DFT results

r2SCAN meta-GGA run on L12 NbRu3 (space group #221), substitutional Hf impurity at the Nb site, 1-in-8 replacement finished: DOS near E_F (about ±0.4 eV) = 1.083 states/eV per atom
r2SCAN+SOC run on PtCu5 (space group Cm), neutral Cu vacancy (site 4 of 5), 36-atom cell, Cu-rich (remark: doubtful: it includes the strain energy of another functional's geometry) finished: defect formation enthalpy ΔH_f = 1.25 eV
r2SCAN meta-GGA run on Zr2AuAg (space group #139), substitutional Pt impurity at the Au site, 1-in-8 replacement finished: DOS near E_F (about ±0.4 eV) = 0.940 states/eV per atom
r2SCAN meta-GGA run on HfAu5 (space group #12), (100) facet, 4.4 Å thin film finished: mean nearest-neighbour (NN) spacing = 2.862 angstrom, height difference between the highest and lowest nuclei in the film = 2.891 angstrom, minimum atomic pair distance r_min = 2.844 angstrom
rev-vdW-DF2 run on TiMnSe4 (space group C2/m) finished: V/N = 20.8 A^3/atom
PET-OMAD-S (machine-learned potential) run on Ag2HgSiSe3Te (space group Cm), Br substituting for Se (site 2 of 2), 1 in 12 finished: substitution energy = -0.05 eV
r2SCAN+rVV10 run on Sc3CoAg2 (space group #65), neutral Sc monovacancy (14-fold site), 36 atoms per supercell finished: DOS near E_F (about ±0.4 eV) = 0.694 states/eV per atom
PET-OMat-S (machine-learned potential) run on La3CoAl3Si2 (space group #189) finished: single-crystal elastic constant C44 = 72.70 GPa, ν (Hill average) = 0.243, longitudinal sound speed in the polycrystalline material = 5.107 km s⁻¹, aggregate shear-wave velocity V_S = 2.975 km s⁻¹, Debye temperature from elastic constants = 353.7 K